First-principles data

## cadmium lead antimonide CdPbSb2 in I-42d, same cell size and shape as CdSnSb2
DFT-r2SCAN results
mean density of states in a window of roughly ±0.2 eV centred on E_F: 0.061 states/eV per atom

## Ti2NP in R3m
r²SCAN+SOC results
ΔH_f: -1.54 eV atom⁻¹

## Zn2SiO4 in I-42d
DFT (LDA) results
calculated E_g^dir: 2.815 eV
experimental value: Zn2SiO4 (willemite, R-3): band gap 5.4 eV

## VTiSi2C4 in P3m1, on the lattice of WTiSi2C4
DFT-HSE06 results
calculated bandgap energy: 0.00 eV

## yttrium indium tungsten oxide YInW2O8 in P-3m1
DFT-PBEsol results
elastic Debye temperature θ_D: 192.3 K

## rubidium lithium iridium iodide Rb2LiIrI6 in P-3m1, external pressure of 4 GPa
DFT-PBEsol results
atomic volume: 30.3 Å³/atom

## gamma-InSe in R3m, ε_biax = -3% in the (0001) plane, all other strains zero
BEEF-vdW results
E_strain: 13.91 meV atom⁻¹
half-trace of the in-plane stress tensor (compression negative): -2.379 GPa

## magnesium cadmium mercury selenide Mg2Cd3HgSe6 in P3m1
AM05 results
CBM effective mass: 0.07 m_e